DFT results

Q: What does r2SCAN+rVV10 give for a surface Mo atom (bonded to 10 Mo, and to O, Cl and Mo of the adsorbate; 0.2 Å above the adsorbate-free surface's top heavy atom) beside reacted MoO2Cl2 (split into ClMo (on Mo), 2 × O (on Mo) and Cl (on Mo)) on pristine Mo(110) (adsorbed at a surface density of 0.89 × 10¹⁴ per cm²) (remark: other products may be lower)?
A: The smallest bond length d(Mo–Mo) is 2.67 Å, the maximum Mo–Mo bond length is 3.23 Å, the Mo(surface)-O(adsorbate) bond distance is 2.13 Å, the Mo(surface)-Cl(adsorbate) bond distance is 2.52 Å and the length of the Mo–Mo bond to the adsorbate is 2.72 Å.